Computed values

formula	symmetry	functional	result	experimental value
HgIn2Se4	C2/m	r²SCAN with spin-orbit coupling	spin splitting at the valence edge in r2SCAN 0.000 meV; Rashba coefficient of the valence edge in r2SCAN 0.00 eV Å; spin splitting at the conduction edge in r2SCAN 0.000 meV; Rashba coefficient of the conduction edge in r2SCAN 0.00 eV Å; valley splitting of the valence edge in r2SCAN 0.000 meV	-
Lu2IrSiTe	P63/mmc	DFT (r2SCAN)	net moment 0.00 μB per atom	-
Li4Ca3Si4	Immm	DFT (PBEsol)	logarithmic mean energy of the phonons that couple 13.6 meV; London penetration depth without defects 81 nm; coherence length without defects 46 nm; spread of the superconducting gap over the Fermi surface 42 %; product of λ and the phonons' mean square energy 339 meV²	-
NaCu2P2	I4/mmm	DFT (r2SCAN)	net moment 0.00 μB per atom	-
Rb4SrCd4O7	C2/c	DFT (r2SCAN)	volume 19.4 Å³ per atom	-
(NH4)3Si4H8Cl3	P2	r²SCAN+rVV10	energy of formation -0.40 eV per atom	-
Na2Ge2Se5	Cmcm	GLLB-SC	computed band gap in GLLB-SC 3.02 eV	-
YNiC2	Amm2	r²SCAN+rVV10	energy of formation -0.46 eV per atom	-
lithium telluride	Pnma	DFT (r2SCAN)	density 3.64 g/cm³; energy above competing phases 49 meV/atom; cohesive energy 2.95 eV/atom	Li2Te (Fm-3m): cohesive energy = 2.97 eV per atom (heats of formation); Li2Te (fluorite, Fm-3m): density = 3.39 g/cm³ (X-ray)
HfNbCN	P4/mmm	linear response in PBEsol	electron-phonon coupling λ 0.77	-
CsCd4AsS3	P3m1	r²SCAN+rVV10	volume 27.3 Å³ per atom	-
Rb2ZrTe3	Cmc21	r²SCAN+rVV10	net moment 0.00 μB per atom	-